Simulation summary

clean GaN(10-10), Al atom (bonded to 3 C, and to N of the surface) of intact adsorbed AlEt3, coverage 1.01 per nm² by r²SCAN+rVV10 (remark: at best metastable, as a reacted form is lower) => shortest Al–C bond 1.98 Å, length of the longest aluminum–carbon bond 2.23 Å, Al(adsorbate)-N(surface) bond distance 1.90 Å, vertical position with respect to the top non-H surface atom prior to adsorption 1.8 Å